Compound & Space group & Method & Remark & Formation energy [eV/atom] \\
\hline
tetragonal ordered Sc$_{0.25}$In$_{0.5}$Al$_{0.25}$N & I$\bar{4}$, #82 & MACE-MPA-0 (machine-learned potential) & - & -0.72 \\
orthorhombic RhCu & Amm2, #38 & HSE06 & - & 0.09 \\
orthorhombic LaGaTeSe & Pmc2$_{1}$, #26 & HSE06 & - & -1.43 \\
tetragonal BaAgGaSn$_{2}$ & I4mm, #107 & HSE06 & - & -0.46 \\
triclinic Sc$_{4}$La$_{3}$BiO$_{12}$ & P1, #1 & PBEsol & - & -3.29 \\
monoclinic Pt$_{5}$Sn & C2/m, #12 & MS1 & - & -0.22 \\
rhombohedral CaAg$_{2}$Ga & R$\bar{3}$m, #166 & r2SCAN & - & -0.25 \\
tetragonal Zn$_{3}$Ga & I4/mmm, #139 & TM & - & 0.01 \\
rhombohedral FrKI$_{2}$ & R$\bar{3}$m, #166 & PET-MAD-S 1.6 (machine-learned potential) & - & -1.81 \\
LiScIrSb & F-43m & HSE06 & doubtful: it includes the strain energy of another functional's geometry & -0.99 \\
hexagonal Ta$_{3}$C$_{2}$Si & P6$_{3}$/mmc, #194 & PET-MAD-S 1.6 (machine-learned potential) & - & -0.66 \\
hexagonal BaCaOTe & P6$_{3}$mc, #186 & BEEF-vdW & - & -2.17 \\
Pb2SeTe & P-6m2 & PBEsol & - & -0.32 \\
monoclinic Mg$_{6}$SSe$_{2}$Te$_{3}$ & Pm, #6 & r²SCAN-L & doubtful: it includes the strain energy of another functional's geometry & -1.20 \\
In5P2Sb3 & Imm2 & r2SCAN & - & -0.26 \\
rhombohedral Zn$_{3}$InGaS$_{6}$ & R3m, #160 & PBEsol & doubtful: the cells may differ in a second way, such as a distortion that only some of them made, so their differences needn't come from the stated change & -0.69 \\
tetragonal Pb$_{3}$ZnS$_{4}$ & P4/mmm, #123 & r²SCAN+SOC & - & -0.51 \\
hexagonal ordered Ba$_{0.5}$Sr$_{0.5}$As & P$\bar{6}$m2, #187 & PBEsol & - & -1.07 \\
trigonal LiZrSe$_{2}$ & P$\bar{3}$m1, #164 & r2SCAN & - & -1.56 \\
trigonal Hf$_{2}$Nb$_{3}$N$_{4}$ & P$\bar{3}$m1, #164 & SevenNet-0 (machine-learned potential) & - & -1.25 \\
monoclinic InGa$_{2}$Te$_{2}$Se & Cm, #8 & PBEsol+D3(BJ) & doubtful: it includes the strain energy of another functional's geometry & -0.30 \\
hexagonal CaCdSi & P6$_{3}$/mmc, #194 & vdW-DF3-opt2 & - & -0.37 \\
CsTl2NbSe4 & I-42m & vdW-DF-cx & - & -0.85 \\
cubic ScZrRuCu & F$\bar{4}$3m, #216 & mBEEF & - & -0.48 \\